First-principles data

Task: estimate the r2SCAN+U result for the (201) surface plane of Ca$_{2}$VO$_{4}$ (calcium vanadium oxide) [Pbam] (outermost layer Ca, subsurface O, from the bulk band edges).
Answer: electron affinity 1.81 eV

Q: What does r2SCAN meta-GGA give for the (001) surface of Sr2CuFeO3S [P4/nmm] (ending in half a plane of Cu over S, from the bulk band edges)?
A: The electron affinity is 4.04 eV.

Q: What does r2SCAN meta-GGA give for V$_{3}$Ba$_{5}$O$_{12}$F apatite(10$\bar{1}$1) surface (outermost layer a half-occupied layer of O, subsurface Ba, a half-occupied layer of O and O, from the bulk band edges)?
A: The electron affinity is 1.49 eV.

Task: estimate the r2SCAN meta-GGA result for BaVO$_{6}$P(001) surface [P2$_{1}$/c] (outermost layer O, subsurface BaV, from the bulk band edges).
Answer: electron affinity 4.59 eV